{"formula": "tetragonal C1 Cr1 Ga1 Sc2", "sg": "P4/mmm", "xc": "r2SCAN meta-GGA", "real dielectric function ε_1(633 nm)": 11, "ε″(633 nm)": 16}
{"formula": "monoclinic Br2 I2 In2 Pb1", "sg": "C2/m", "xc": "r2SCAN+rVV10 shifted to the HSE06 gap", "refractive index at 4° from [001] at a wavelength of 589 nm": 2.72, "index of refraction for b-polarized light (589 nm)": 2.73, "n(589 nm) nearly ⊥ bc": 3.21}
{"formula": "rhombohedral Sb16 Te3", "sg": "R3̄m", "xc": "r2SCAN+rVV10", "Sb 5s PDOS at E_F (states/eV/Sb atom)": 0.006, "Sb 5p PDOS at E_F (states/eV/Sb atom)": 0.041, "Te 5s PDOS at E_F (states/eV/Te atom)": 0.008, "Te 5p PDOS at E_F (states/eV/Te atom)": 0.038}
{"formula": "orthorhombic As1 Ni1 Se1", "sg": "Pca2₁", "xc": "r2SCAN meta-GGA", "plasma energy ħω_p [eV]": 3.83, "rms Fermi velocity ⟨v_F²⟩^(1/2) [×10⁵ m/s]": 4.24, "electrical resistivity times electron MFP [×10⁻¹⁶ Ω m²]": 15.0, "minimum unscreened plasma frequency [eV]": 3.66, "max. plasma freq. [eV]": 3.99, "product of resistivity and electron mean free path along the most favourable axis [×10⁻¹⁶ Ω m²]": 13.8}